[SevenNet-0 (machine-learned potential)] Co5Al [P-62m]: average volume per atom = 11 Å³/atom
[HSE12] FrLuS2 [P6_3/mmc], (11-20) facet, 9.9 Å film: calculated band-gap energy = 3.2 eV
[DFT (LDA)] ZnTe [F-43m], Ru substituting for Zn, 1 in 16: total spin magnetic moment of the cell = 2 Bohr magnetons, max. atomic spin moment ms = 1.141 Bohr magnetons
[DFT-PBEsol] Ag2CuAl2 [R3m], (11-20) surface, 4.3 Å film: calculated band-gap energy = 0.0 eV
[DD-RSH-CAM] RbMg4As3 [P4/mmm]: calculated band-gap energy = 2.0 eV
[DFT-HSE06] NbRuAl2 [P4/mmm]: incompressibility = 181 GPa
[r2SCAN+SOC] Ru2PtCuAl2 [Cmmm], V_Al[0], 24-atom cell: near-Fermi-level density of states (DOS, window half-width ≈ 0.4 eV) = 0.885 states/eV per atom
[DFT (LDA)] CsZnBr3 [C2/m], (001) surface, 5.8 Å film: surface formation energy = 0.1 J/m2
[DFT-r2SCAN] SrPdP [P2_13], In_Pd, 1 in 8: near-Fermi-level density of states (DOS, window half-width ≈ 0.4 eV) = 0.383 states/eV per atom
[DFT-r2SCAN] VFeGa, (110) film, about 10 Å thick: near-Fermi-level density of states (DOS, window half-width ≈ 0.2 eV) = 0.852 states/eV per atom
[r2SCAN+rVV10] PtPdNi6 [P4/mmm], In_Pd, 1 in 4: near-Fermi-level density of states (DOS, window half-width ≈ 0.4 eV) = 1.028 states/eV per atom, spin polarization around the Fermi energy = -68.75 %, total spin magnetic moment of the cell = 20.34 Bohr magnetons, max. atomic spin moment ms = 0.854 Bohr magnetons
[DFT-r2SCAN] VMoF6 [R-3], (10-10) surface, 4.5 Å film: ionization potential = 6.2 eV
[DFT-r2SCAN] ZnPb3Se4 [Pm-3m]: formation energy per atom = -0.5 eV per atom
[DFT-r2SCAN] KNa2Ga3Te6 [C2/m]: D_calc = 5.074 g/cm³, mean nearest-neighbour (NN) spacing = 2.922 Å, lattice constant a = 7.175 Å, lattice parameter b = 12.41 Å, lattice parameter c = 8.136 Å, lattice angle β of the conventional cell = 106.8 deg
[DFT-HSE06] Ga6AlAs7 [Imm2], Ga_As[0] (site 3 of 4), 28-atom cell: calculated max. energy gap near EF = 0.421 eV, calculated highest occupied to lowest unoccupied eigenvalue gap = 0.000 eV
[DFT-PBEsol] Mg2ZnN2 [C2/m]: elastic Debye temperature θD = 482.6 K
[DFT (LDA)] BiAs3 [R-3m], (0001) facet, 7.3 Å film (remark: doubtful): E_vac − EF = 4.6 eV
[DFT-HSE06] CsAlSe2 [C2/c], (001) surface, 11.1 Å film: calculated band-gap energy = 3.5 eV
[PET-MAD-S 1.6 (machine-learned potential)] BaNb7O9 [P4/mmm], Zr_Nb (site 3 of 3), 1 in 14: substitutional energy = -0.9 eV
[vdW-DF3-opt1] VPd2Cu [P4/mmm]: near-Fermi-level density of states (DOS, window half-width ≈ 0.2 eV) = 0.890 states/eV per atom
[DFT (LDA)] HfMoN [P3m1], V_N[0], 27-atom cell, from the pure elements (remark: doubtful: it includes the strain energy of another functional's geometry): ΔEf = 4.3 eV
[DFT-r2SCAN] Ba3Mn2WO9 [P-3m1], neutral Mn vacancy, 30-atom cell: mean outward NN displacement Δr around the defect = 0.217 Å, maximum change in position of a host atom = 0.279 Å
[DFT-r2SCAN] La2PdAl6, (10-10) film, about 10 Å thick (on the ordered crystal's own axes), with In for the outermost Al: calculated band-gap energy = 0.0 eV
[DFT-r2SCAN] HfTiMn2Cu8Ga4 [I4/mmm]: average volume per atom = 14 Å³/atom
[SOGGA] NaMoF6 [Fm-3m], (001) facet, 8.4 Å film: electron affinity (EA) = 5.3 eV
[r2SCAN+rVV10] K2CdGeSe4 [I-4]: average volume per atom = 30 Å³/atom
[DFT-r2SCAN] Ti5VAu2 [P-4m2], Vac_Au[0], 32-atom cell: mean outward NN displacement Δr around the defect = 0.007 Å, maximum change in position of a host atom = 0.036 Å
[DFT (LDA)] Ca2Au2Zn, (100) film, about 11 Å thick (on the ordered crystal's own axes), with Ba for the outermost Ca: calculated band-gap energy = 0.0 eV
[DFT-HSE06] BaMgPt2Al [I-4m2], (100) facet, 4.3 Å film: calculated band-gap energy = 0.0 eV
[WC] Cs2SrMgBr6 [Fm-3m], La_Sr, 25% La (remark: doubtful: the moment doesn't fit the electron count, so bands are partly filled on this k-mesh): total spin magnetic moment of the cell = 0.750 Bohr magnetons, max. atomic spin moment ms = 0.283 Bohr magnetons
[DFT-PBEsol] V6Mo5In [Immm]: incompressibility = 221 GPa
[SCAN+rVV10] Fr2NbBr6 [Fm-3m], (111) surface, 12.4 Å film: near-Fermi-level density of states (DOS, window half-width ≈ 0.2 eV) = 1.376 states/eV per atom